{"formula": "cubic Rh7 Si6 Ti4", "sg": "Im-3m", "xc": "r2SCAN", "wavelength of the dip in reflectivity [nm]": 410, "dip reflectance [%]": 48}
{"formula": "cubic Cr1 Mn1 Rh1 Si1", "sg": "F-43m", "xc": "r2SCAN", "wavelength of the dip in reflectivity [nm]": 620, "dip reflectance [%]": 46}
{"formula": "orthorhombic In1 Mg1 Zn10", "sg": "Pmmm", "xc": "r2SCAN", "wavelength of the dip in reflectivity [nm]": 620, "dip reflectance [%]": 80}
{"formula": "tetragonal Co2 Ge2 Sc1", "sg": "I4/mmm", "xc": "r2SCAN", "wavelength of the dip in reflectivity [nm]": 560, "dip reflectance [%]": 40}
{"formula": "hexagonal Au1 Ti1 Zn4", "sg": "P6/mmm", "xc": "r2SCAN", "wavelength of the dip in reflectivity [nm]": 460, "dip reflectance [%]": 40}
{"formula": "tetragonal Au3 Ge4 Sr2 Zn1", "sg": "P-4m2", "xc": "r2SCAN", "wavelength of the dip in reflectivity [nm]": 580, "dip reflectance [%]": 43}
{"formula": "orthorhombic Ag5 La6 Mg1", "sg": "Immm", "xc": "r2SCAN", "wavelength of the dip in reflectivity [nm]": 580, "dip reflectance [%]": 50}
{"formula": "tetragonal Al1 Ca1 Zn6", "sg": "P4/mmm", "xc": "r2SCAN", "wavelength of the dip in reflectivity [nm]": 520, "dip reflectance [%]": 61}
{"formula": "hexagonal ScS (scandium monosulfide)", "sg": "P63/mmc", "xc": "r2SCAN", "wavelength of the dip in reflectivity [nm]": 400, "dip reflectance [%]": 8}
{"formula": "Sn2AsS", "sg": "R-3m", "xc": "r2SCAN", "wavelength of the dip in reflectivity [nm]": 420, "dip reflectance [%]": 63}
{"formula": "Sc4Pd2Cu", "sg": "R-3m", "xc": "r2SCAN", "wavelength of the dip in reflectivity [nm]": 460, "dip reflectance [%]": 26}
{"formula": "tetragonal Mn1 Zn1", "sg": "P4/nmm", "xc": "r2SCAN", "wavelength of the dip in reflectivity [nm]": 520, "dip reflectance [%]": 46}
{"formula": "tetragonal La2 Pd4 Sn3 Zn1", "sg": "P-4m2", "xc": "r2SCAN", "wavelength of the dip in reflectivity [nm]": 440, "dip reflectance [%]": 32}
{"formula": "RbRhAs", "sg": "P4/nmm", "xc": "r²SCAN+rVV10", "wavelength of the dip in reflectivity [nm]": 680, "dip reflectance [%]": 21}
{"formula": "tetragonal C1 La5 S4", "sg": "I4/m", "xc": "r2SCAN", "wavelength of the dip in reflectivity [nm]": 540, "dip reflectance [%]": 15}
{"formula": "orthorhombic In (indium)", "sg": "Fmmm", "xc": "r2SCAN", "wavelength of the dip in reflectivity [nm]": 570, "dip reflectance [%]": 83}